Task: estimate the transition-state theory on r2SCAN+rVV10 result for one H2O molecule in amorphous SiO$_{2}$ containing one OH for every six silicon atoms (simulated as Si$_{36}$O$_{75}$H$_{6}$) (bottleneck geometry for a single cell: centre to nearest atom of the empty glass 2.13 Å, ring composition 12 Si and 12 O, shortest guest–glass separation H···O 1.93 Å) (remark: not checked against measurements; the glass is a bond-switching model; may hold only below about 10^1 Pa; a lower path may be missing; uncertain by an order of magnitude or more; a real film may be far more permeable).
Answer: log₁₀ gas permeability in mol·m/(m²·s·Pa), that cell, dilute limit, 25 °C -18.7